Compound & Space group & System & Functional & net spin moment [Bohr magnetons per atom] & measured \\
\hline
Fe2P2O7 (iron(II) diphosphate) & C2/m, no. 12 & - & TASK & 0.73 & - \\
Ba2CoZnO2S2 & P3m1, no. 156 & constrained to the Sr2CoZnO2S2 lattice & DFT (PBEsol) & 0.37 & - \\
NbRuCo4 & F-43m, no. 216 & +1.5% (111) biaxial strain & DFT-LDA & 0.69 & - \\
NbMoNi2Co4 & Cmmm & on the lattice of NbMoIr2Co4 & DFT (r2SCAN) & 0.27 & - \\
Ta2MnRu & P4/mmm, no. 123 & - & SOGGA & 0.03 & - \\
half-Heusler VCoSb & - & ↑↑↓↓ & hybrid DFT (HSE06) & 0.00 & VCoSb (C1_b half-Heusler, F-43m): saturation moment per atom = 0.06 μB \\
Fe3PtNi2 & Cmmm, no. 65 & under +1.2% shear between [001] and [100] & DFT (PBEsol) & 1.60 & - \\
VAlO3 & P63/mmc, no. 194 & ferromagnetic alignment & DFT (PBEsol) & 0.40 & - \\